First-principles data

Compound, System, Theory, Remark, "Removal energy at the easiest site found, with any ligands taken from the surface [eV]"
"4H-SiC(0001), with one H on each top Si atom, after replacing 12.2 H per nm² by I", "removal of one surface atom as CI4(g), 0.98 nm² cell", RPBE//r2SCAN+rVV10, "not checked against measurements; a rebuilt layer, which a real surface needn't reach; an upper bound; on the hexagonally stacked one of this polytype's two terraces", 1.05
"fluorinated α-Al2O3(0001) with 15.3 μ-F per nm², after adsorbing 5.8 HF/nm²", "removal of one surface atom as H2O(g), simulation cell with a 1.37 nm² cross-section parallel to the surface", r2SCAN+rVV10, "not checked against measurements; a rebuilt layer, which a real surface needn't reach; an upper bound", 1.78
"initially bare β-Si3N4(10-10), after adsorbing 9.1 H per nm²", "removal of one surface atom as NH3(g), 1.32 nm² cell", HSE06//r2SCAN+rVV10, "not checked against measurements; a rebuilt layer, which a real surface needn't reach; an upper bound", 6.40